Formula  Symmetry  System  Functional  Remark  Result
Ga₂Al₃BN₆  R3, No. 146  neutral Al monovacancy, cell size N_atoms = 48  DFT-r2SCAN  -  net spin moment of the cell 3 μB; largest spin moment on one atom 0.525 μB
CaLa2SnO6  R-3  Nb substituting for Sn, 1 in 4  AM05  -  net spin moment of the cell 1 μB; largest spin moment on one atom 0.537 μB
Sr₂FeAsO₆  I4/m, No. 87  substitutional Co on the Fe site, 1 in every 4 substituted  DFT-PBEsol  not the ground state; doubtful: the moment doesn't fit the electron count, so bands are partly filled on this k-mesh  net spin moment of the cell 18.36 μB; largest spin moment on one atom 3.764 μB
LiTlPb2O6  R3  In substituting for Pb (site 2 of 2), 1 in 8  r²SCAN+rVV10  -  net spin moment of the cell 1 μB; largest spin moment on one atom 0.166 μB
NpAl₂  Fd3̄m, No. 227  neutral N interstitial defect, cell size N_atoms = 24  DFT-PBEsol  doubtful: a reported test of magnetic order or of stability may not show what is said of it  net spin moment of the cell 23.15 μB
GeSi₃  P4̄m2, No. 115  substitutional Co on the Si site (site 3 of 4), 1 in every 24 substituted  r²SCAN+rVV10  -  net spin moment of the cell 1 μB; largest spin moment on one atom 0.955 μB
Sr₂Bi₂O₅  Pnma, No. 62  substitutional Si on the Bi site (site 2 of 2), 1 in every 8 substituted  DFT-r2SCAN  -  net spin moment of the cell 1 μB; largest spin moment on one atom 0.084 μB
chalcopyrite MgSiAs2  I-42d  Hf substituting for Mg, 1 in 10  DFT-PBEsol  -  net spin moment of the cell 1.926 μB; largest spin moment on one atom 0.564 μB